Calculated properties

Calculations on Eu<sub>Li</sub> in lithium tetrafluoroaurate (C2/c, No. 15) (under the most favorable growth conditions for the defect) with r2SCAN with HSE06 band edges yield a formation energy with Fermi level in mid gap of 2.24 eV.
With r2SCAN with HSE06 band edges, we obtain for C on As's site in CuAu-ordered GaAlAs2 (P-4m2) (in the growth that favours it most) a formation energy with Fermi level in mid gap of 1.25 eV.
Calculations on C on P's site in rock-salt LaP (Fm-3m) (in the growth that favours it most) with r2SCAN+rVV10 with HSE06 band edges (remark: further charges may be stable) yield a formation energy with Fermi level in mid gap of 1.78 eV.
With r2SCAN with HSE06 band edges, we obtain for Ni on Ge's site in diamond-cubic Ge (Fd-3m) (in the growth that favours it most) (remark: further charges may be stable) a formation energy with Fermi level in mid gap of 1.54 eV.
Calculations on Ta<sub>Al</sub> in Al<sub>7</sub>BN<sub>8</sub> (Cm, No. 8) (4b position, fractional coordinates 0.34, 0.24, 0.17, optimal growth conditions for forming the defect) with r2SCAN with HSE06 band edges yield a formation energy with Fermi level in mid gap of 1.44 eV.
With r2SCAN with HSE06 band edges, we obtain for Va<sub>Sr</sub> in Sr<sub>2</sub>CaO<sub>3</sub> (P-3m1, No. 164) (under the most favorable growth conditions for the defect) a formation energy with Fermi level in mid gap of 0.40 eV.
Calculations on Mo<sub>Y</sub> in Y<sub>6</sub>MoO<sub>12</sub> (R-3, No. 148) (under the most favorable growth conditions for the defect) with r2SCAN with HSE06 band edges (remark: further charges may be stable) yield a formation energy with Fermi level in mid gap of -1.48 eV.
With r2SCAN with HSE06 band edges, we obtain for Mg<sub>Al</sub> in YAB (yttrium aluminium borate) (R32, No. 155) (under the most favorable growth conditions for the defect) (remark: further charges may be stable) a formation energy with Fermi level in mid gap of -0.31 eV.
With r2SCAN with HSE06 band edges, we obtain for Va<sub>O</sub> in uranic oxide (Pm-3m, No. 221) (in equilibrium with the host's decomposition products) (remark: further charges may be stable; The perfect crystal gains by a distortion that a defect or a carrier set off in another calculation, so it is probably unstable at 0 K, and these numbers are for the undistorted form) a formation energy with Fermi level in mid gap of 1.33 eV.
Calculations on Va<sub>S</sub> in palladium thiophosphate (P-3m1, No. 164) (2d position, fractional coordinates 1/3, 2/3, 0.6, growth conditions that best promote this defect) with r2SCAN+rVV10 with HSE06 band edges yield a formation energy with Fermi level in mid gap of 0.87 eV.
Calculations on Pm<sub>Dy</sub> in hexagonal dysprosium sesquioxide (under the most favorable growth conditions for the defect) with r2SCAN with HSE06 band edges (remark: further charges may be stable) yield a formation energy with Fermi level in mid gap of 0.21 eV.
With r2SCAN with HSE06 band edges, we obtain for Si<sub>N</sub> in aluminium nitride (P4<sub>2</sub>/mnm, No. 136) (under the most favorable growth conditions for the defect) (remark: further charges may be stable) a formation energy with Fermi level in mid gap of 5.89 eV.